DFT results

Within PBEsol, cubic Ti6In2N (111) (Fm-3m, No. 225) (19.1 Å thick film) is found to have a density of states within about 0.2 eV of the Fermi level of 1.420 states/eV per atom.